TiCuInAl [P4mm] by PET-OMat-S (machine-learned potential) (remark: without LO-TO splitting) → highest Γ-point phonon frequency 303 1/cm
CuVSeTe [Pmm2] by rev-vdW-DF2 → near-Fermi-level density of states (DOS, window half-width ≈ 0.4 eV) 0.961 states/eV per atom, maximum local spin moment 0.251 μB
MnFe2Ni9 [P-3m1], uniaxial strain ∥ [11-20]: -1.5% by DFT-PBEsol → net magnetization 1.2 μB per atom
HInO2 [Pmn21], biaxially strained by -1.2% in the (001) plane by DFT-PBE → static dielectric constant κ 12
Fe3NiB4 [Pmn21] by DFT-PBEsol → lattice parameter a 2.945 angstrom, cell parameter along the b axis 10.61 angstrom, cell parameter along the c axis 3.949 angstrom, density 7.253 g/cm^3, average nearest-neighbor distance 1.947 angstrom, smallest first-neighbour distance of boron 1.786 angstrom
Al5Co2MnPtAu [Pm] by DFT-PBEsol → net magnetization 0.1 μB per atom
Zr3Ti3Hg2 [R32], -1% biaxial strain in the (10-10) plane by DFT (LDA) → near-Fermi-level density of states (DOS, window half-width ≈ 0.2 eV) 0.707 states/eV per atom, strain energy 2.779 meV atom⁻¹, mean biaxial stress (tension positive) -2.335 GPa
SnSi7 [Amm2] by DFT-r2SCAN → computed band gap 0.4 eV
Ta2CN [P-6m2], +2.4% uniaxial strain along [0001] by DFT-PBEsol → near-Fermi-level density of states (DOS, window half-width ≈ 0.2 eV) 0.541 states/eV per atom, Fermi velocity averaged over the Fermi surface 3.773 10⁵ m/s
CdZnTe2 [R3m], uniaxial strain ∥ [11-20]: -1% by MACE-MPA-0 (machine-learned potential) → strain energy 0.436 meV atom⁻¹, σ (uniaxial, tension positive) -0.422 GPa
Al3P2As [P3m1], uniaxial strain ∥ [0001]: -0.5% by DFT-PBE → static dielectric constant κ 11
MnBr2 (manganous bromide) [R-3m] by DFT (LDA) (remark: not the ground state) → volume 24 Å³ per atom
HfZrSn2Se8, free-standing 2D crystal, in the HfZrSn2S8 lattice by DFT-HSE06 → computed smallest direct gap 1.276 eV
Hg2SeTe [P3m1], +1.2% uniaxial strain along [11-20] by DFT (LDA) → volume 31 Å³ per atom
PtNiSi2 [Pm], shear strain of +4.5% between the [100] and [010] directions by DFT-PBEsol → average nearest-neighbor distance 2.348 angstrom, smallest first-neighbour distance of nickel 2.296 angstrom, longest center-to-vertex distance in the Ni coordination polyhedron 3.027 angstrom
Mg2HfSiP4 [I-4], P = 10 GPa by PET-MAD-S 1.6 (machine-learned potential) → volume 16 Å³ per atom